First-principles data

With DFT-HSE06, we obtain for a complex of Sb on a lattice site and a lattice vacancy (Sb_Si–V_Si) in Si-I (lowest-energy configuration for each charge state) (remark: the spin is unsure) a transition level above the valence band top at a hydrostatic volume change of -1.5% (0/-1) of 0.759 eV, a transition level above the valence band top at a hydrostatic volume change of +1.5% (0/-1) of 0.823 eV, a transition level above the valence band top at -1% strain under uniaxial stress along [110] in the most favourable orientation (0/-1) of 0.770 eV and a transition level above the valence band top at +1% strain under uniaxial stress along [110] in the most favourable orientation (0/-1) of 0.722 eV.
With DFT-HSE06, we obtain for a complex of P at the Si position and a N interstitial (P_Si–N_i) in 4H-SiC (lowest-energy configuration for each charge state) (remark: its two charges lie on unlike sites or axes; not checked against measurements) a transition level above the valence band top at a hydrostatic volume change of -1.5% (+1/0) of 1.449 eV, a transition level above the valence band top at a hydrostatic volume change of +1.5% (+1/0) of 1.475 eV, a transition level above the valence band top at -2% biaxial strain in the (001) plane (+1/0) of 1.544 eV, a transition level above the valence band top at +2% biaxial strain in the (001) plane (+1/0) of 1.226 eV, a transition level above the valence band top at -1% strain under uniaxial stress along [100] in the most favourable orientation (+1/0) of 1.371 eV and a transition level above the valence band top at +1% strain under uniaxial stress along [100] in the most favourable orientation (+1/0) of 1.384 eV.